- Pd3In2Ge (palladium indium germanide) (P6/mmm): LDA ΔH_f -0.36 eV atom⁻¹
- VWSiN (Pmm2): optB88-vdW ΔH_f -0.36 eV atom⁻¹
- TaPt2Ni (I-4m2): N12 ΔH_f -0.60 eV atom⁻¹
- Zr2TiTe6 (zirconium titanium telluride) (C2/m): BEEF-vdW ΔH_f -0.79 eV atom⁻¹
- MgCd2Hg2S5 (magnesium cadmium mercury sulfide) (Imm2): r²SCAN ΔH_f -0.75 eV atom⁻¹
- intermetallic Zn2Sc2Zr (I4/mmm): LDA (remark: doubtful: it includes the strain energy of another functional's geometry) ΔH_f -0.16 eV atom⁻¹
- intermetallic V4Pt (R-3m): MS1 ΔH_f -0.39 eV atom⁻¹
- Pd6InCd2MgSi2 (R3m): optB88-vdW ΔH_f -0.46 eV atom⁻¹
- Cs2RbCl3 (cesium rubidium chloride) (P-3m1): AM05 (remark: doubtful: it includes the strain energy of another functional's geometry) ΔH_f -1.94 eV atom⁻¹
- CuNi5B6 (copper nickel boride) (Cm): PBEsol ΔH_f -0.05 eV atom⁻¹
- CdLuPO (R-3m): r²SCAN+D3(BJ)-ATM ΔH_f -1.87 eV atom⁻¹
- AlAgSiS4 (I-4): PBEsol ΔH_f -0.73 eV atom⁻¹
- CdSnAs2 (cadmium tin arsenide) (P-4m2): HSE06 (remark: doubtful: it includes the strain energy of another functional's geometry) ΔH_f -0.18 eV atom⁻¹ [observed: CdSnAs2 (I-42d): formation enthalpy -60.7 kJ/mol]
- MgIrP (magnesium iridium phosphide) (P-6m2): SevenNet-l3i5 (machine-learned potential) ΔH_f -0.40 eV atom⁻¹
- Ca6Te2S3Se (C2): PBEsol ΔH_f -1.96 eV atom⁻¹
- Al3GaN2Sb2 (P-4m2): r²SCAN ΔH_f -0.58 eV atom⁻¹